Computed values

Compound	Symmetry	Theory	Al–Al nearest-neighbor distance [Å]	Shortest Al–Si bond length [Å]	Shortest Al–Sn bond length [Å]	Shortest Sr–Al bond length [Å]	Shortest Sr–Sn bond length [Å]
orthorhombic Sr₃Al₂SnSi	Imm2	DFT (r2SCAN)	2.54	2.56	2.68	3.30	3.40